According to DFT-PBEsol, Ca2AuZn3 (R-3m) has a bulk modulus of 66 GPa.